Computed values

Q: What does PBEsol give for MoIrCo [P21/m] (remark: without LO-TO splitting)?
A: The highest zone-center phonon is 272 cm⁻¹.

Q: What does MACE-MPA-0 (machine-learned potential) give for PtCo2PdNi4 [Pmmm] (remark: without LO-TO splitting)?
A: The highest zone-center phonon is 233 cm⁻¹.

Q: What does HSE06 give for SrNbSe3 [Pm-3m] (remark: without LO-TO splitting)?
A: The highest zone-center phonon is 253 cm⁻¹.

Q: What does EAM (force field) give for Fe2Co2Cu5Au3 [Cm] (remark: without LO-TO splitting)?
A: The highest zone-center phonon is 237 cm⁻¹.